First-principles data

Ba4Pd3Cu (Pmm2) by r2SCAN+rVV10 → volume 30.2 Å³/atom
Mg2AuInTe4 (I-42m) by r2SCAN+rVV10 → volume 33.1 Å³/atom
Fe8Al3 (R-3m) by r2SCAN+rVV10 → volume 12.0 Å³/atom
SrZn2O3 (Pmn21) by r2SCAN meta-GGA → volume 13.8 Å³/atom